Calculated properties

Within ωB97M-V/SMD//B3LYP-D4 with no outer waters, [Ru(NO3)3(H2O)3] dissolved in water (octahedral, doublet, ligand bound by 3 O; ligand, in any protonation state: nitrate) is found to have a lowest Wiberg bond order from Ru to the ligand's O of 0.43, a highest Wiberg bond order from Ru to the ligand's O of 0.46, a min. Ru–O(aqua) Wiberg bond order (WBO) of 0.34 and a largest Ru–water Wiberg bond order of 0.36.